Computed values

| crystal | system | theory | remark | result |
|---|---|---|---|---|
| Si(100)-(2×1), with one Cl on each dimer atom | etch step (*Si)2(*SiCl)SiCl + ClF(g) → (*Si)2SiClF + *SiCl2 (ClF breaking the Si-Si dimer bond), 1.18 nm² cell | r2SCAN+rVV10 | - | Si-F distance at the transition state (a bond that the reaction forms) 4.66 Å; Si-Cl distance at the transition state (a bond that the reaction forms) 3.12 Å; scissile F–Cl bond length in the transition structure 1.66 angstrom; TS bond distance of the Si–Si bond cleaved in the reaction 2.54 angstrom |
| Si0.5Ge0.5(100): OH on each dimer Si, H on each dimer Ge, on alternate sides of the row | etch step (*GeH)(*Si)2Si(OH) + HF(g) → (*GeH)(*Si)SiF(OH) + *SiH (HF breaking the Si-Si back bond), at a site where one Si atom starts bonded to O at 1.66, Si at 2.35, Si at 2.37, Ge at 2.47 Å, 1.22 nm² cell | r2SCAN+rVV10 | one random arrangement of the alloy | interatomic Si-F distance in the activated complex (bond made by the reaction) 2.17 angstrom; interatomic Si-H distance in the activated complex (bond made by the reaction) 1.68 angstrom; F-H separation at the saddle point (bond broken in the reaction) 1.37 angstrom; Si-Si distance at the transition state, a bond that the reaction breaks 2.70 angstrom; lower bound on the imaginary frequency of the transition state 737 cm^-1 |
| amorphous SiO2 with 1.4 free OH per nm² | etch step (*O)3SiF + HF(g) + H2O(g) → (*O)2SiF2 + *OH + H2O(g) (HF breaking the Si-O back bond, with H2O as the proton's relay), at the Si that starts bonded to F at 1.58, O at 1.63, O at 1.63 and O at 1.65 Å, whose 1.65 Å bond breaks, 1.45 nm² cell | r2SCAN+rVV10 | one patch of a glass that a learned potential made; one site of one small amorphous model; other bonds change too; the saddle covers only part of the step; the surface is metastable, as it has a lower form | Si-F distance at the transition state (a bond that the reaction forms) 1.69 Å; transition-state O-H distance, shorter of the two bonds made 0.98 angstrom; transition-state O-H distance, longer of the two bonds made 1.22 angstrom; scissile F–H bond length in the transition structure 1.84 angstrom; scissile O–H bond length in the transition structure 1.23 angstrom; scissile Si–O bond length in the transition structure 1.90 angstrom |